{"formula": "OH-terminated α-cristobalite SiO2(101) bearing 4.9 single Si–OH groups per square nanometer", "case": "O atom (in C2H8AlHfO3; bonded to H and Hf; accepting an H bond from O) of the adsorbed product of the step Hf-O-H* + AlMe3 → Hf-O-AlMe2* + CH4 (earlier: HfCl4 binds at O-H and loses Cl as HCl, then H2O replaces the grafted group's Cl with OH, releasing HCl (three times)), coverage 0.61 per nm²", "xc": "r2SCAN on r2SCAN+rVV10 geometries", "remark": "the product may have lower forms", "net Bader charge of the oxygen atom in the ground state [e]": -1.30, "Bader charge on O in the core-hole state, including the charge of the hole [e]": -0.78, "Bader electrons gained by the adsorbate upon core-hole creation (overestimates the charge transfer)": 0.16}
{"formula": "α-Al2O3", "sg": "R-3c", "case": "P on O's site, charge +1", "xc": "r²SCAN", "Bader effective charge of an individual O atom at a distance of 4.2 Å from the defect center [e]": -1.67, "Bader effective charge of an individual O atom at a distance of 4.3 Å from the defect center [e]": -1.67, "Bader effective charge of an individual Al atom at a distance of 4.5 Å from the defect center [e]": 2.49, "Bader effective charge of an individual O atom at a distance of 4.6 Å from the defect center [e]": -1.67}
{"formula": "m-HfO2", "case": "Mg_Hf, charge 0", "xc": "r²SCAN", "Bader charge of one O atom 2.0 Å from the defect center (lower value of the 2 types at that distance) [e]": -1.38, "Bader charge of one O atom 2.0 Å from the defect center (higher value of the 2 types at that distance) [e]": -1.32, "Bader charge of one O atom 2.1 Å from the defect center (lower value of the 2 types at that distance) [e]": -1.37, "Bader charge of one O atom 2.1 Å from the defect center (higher value of the 2 types at that distance) [e]": -0.74, "mean Bader charge on the 2 O atoms in the lower-valued of 2 groups at 2.3 Å from the defect centre [e]": -1.37, "Bader charge of one O atom 2.3 Å from the defect center (higher value of the 2 types at that distance) [e]": -0.77}